1. CaSn2Se3 [P-3m1]: LDA (remark: doubtful: the gap is so narrow that the bands may be inverted) directionally averaged hole effective mass (harmonic mean) 0.148 m₀
2. Be2CdHgSe4 [I-4]: r2SCAN directionally averaged hole effective mass (harmonic mean) 0.384 m₀